VSn4 in I-42m, tetragonal, +2% [100] uniaxial strain / LDA / density of states within about 0.4 eV of the Fermi level: 0.660 states/eV per atom / largest spin moment on one atom: 1.193 μB